{"formula": "monoclinic LaZrTe3 (lanthanum zirconium telluride)", "sg": "C2/m, No. 12", "case": "(110) face, 7.8-Å-thick slab", "xc": "N12", "remark": "doubtful: it includes the strain energy of another functional's geometry", "γ_surf [J m-2]": 0.5}
{"formula": "rhombohedral MgCdSTe", "sg": "R3m, No. 160", "case": "(11-20) face, 10.8-Å-thick slab", "xc": "N12", "remark": "doubtful: it includes the strain energy of another functional's geometry", "γ_surf [J m-2]": 0.2}
{"formula": "Pt11In5", "sg": "P2/m", "case": "neutral Pt-on-In antisite (next to 12 Pt), 32-atom cell", "xc": "r²SCAN", "mean outward relaxation of the nearest neighbours around the defect [Å]": -0.024, "displacement d_max of the most displaced host atom [Å]": 0.043}
{"formula": "trigonal intermetallic Co9Ag7", "sg": "P3m1, No. 156", "case": "nickel substitutional on cobalt (Ni_Co) (site 8 of 9), with 11.1% nickel", "xc": "SCAN+rVV10", "N(E) within ~0.4 eV of EF [states/eV per atom]": 0.659, "degree of spin polarisation around EF [%]": -59.77, "total magnetization of the cell [Bohr magnetons]": 15.77, "highest spin moment of any atom [Bohr magnetons]": 2.047}
{"formula": "tetragonal intermetallic TaAu5", "sg": "P4/mmm, No. 123", "case": "neutral tantalum vacancy (V_Ta), 24-site supercell, μ_Au at the Au-rich limit", "xc": "GGA-PBEsol", "energy of formation [eV]": 1.4}
{"formula": "K2NiF4-type Ca2SiO4", "sg": "I4/mmm, No. 139", "case": "(001) face, 5.8-Å-thick slab", "xc": "GGA-PBEsol", "VBM depth below vacuum [eV]": 4.1}
{"formula": "CuBO2", "sg": "I-42d", "case": "(110) surface, 15.2 Å film", "xc": "TASK", "calculated band-gap energy [eV]": 1.7}
{"formula": "monoclinic Sc2BiS (scandium bismuth sulfide)", "sg": "C2/m, No. 12", "xc": "r²SCAN", "N(E) within ~0.4 eV of EF [states/eV per atom]": 0.489, "shear modulus (VRH average) [GPa]": 48.33, "E_Hill [GPa]": 120.7, "polycrystalline Poisson's ratio ν (Hill average)": 0.249, "polycrystalline longitudinal sound velocity [km/s]": 4.804, "vt (polycrystal) [km/s]": 2.779}
{"formula": "monoclinic K3BP2", "sg": "C2/c, No. 15", "case": "(110) face, 12.3-Å-thick slab", "xc": "HISS", "calculated minimum direct energy gap [eV]": 2.267}
{"formula": "rhombohedral Ca2AgO6At", "sg": "R3, No. 146", "xc": "HISS", "calculated largest gap near EF [eV]": 3.401, "calculated ε(lowest unoccupied) − ε(highest occupied) [eV]": 0.821}
{"formula": "trigonal ZrPdAs (zirconium palladium arsenide)", "sg": "P31m, No. 157", "case": "titanium substitutional on zirconium (Ti_Zr), 1/9 substitution", "xc": "HSE", "N(E) within ~0.4 eV of EF [states/eV per atom]": 0.485}
{"formula": "Bi2TeO5", "sg": "Aem2", "case": "Al substituting for Te, 1 in 4", "xc": "rVV10", "total magnetization of the cell [Bohr magnetons]": 1, "highest spin moment of any atom [Bohr magnetons]": 0.224}
{"formula": "intermetallic WPt3Ni", "case": "(010) thin film, ~14 Å thick, indexed on the ordered crystal's axes, outermost Pt replaced by Ir", "xc": "LDA", "work function φ [eV]": 4.7}
{"formula": "AlOCl", "case": "neutral aluminum vacancy (V_Al) in a sheet, supercell of 24 atoms", "xc": "GGA-PBEsol", "remark": "doubtful", "work function φ [eV]": 7.8}
{"formula": "L12 Ni3Ge", "case": "(311) face, 5.3-Å-thick slab", "xc": "GGA-PBEsol", "work function φ [eV]": 4.7}
{"formula": "monoclinic La6CuSe5 (lanthanum copper selenide)", "sg": "C2/m, No. 12", "case": "neutral lanthanum vacancy (V_La) (site 2 of 2), 36-atom cell, μi = μi(pure element)", "xc": "GGA-PBEsol", "energy of formation [eV]": 2.9}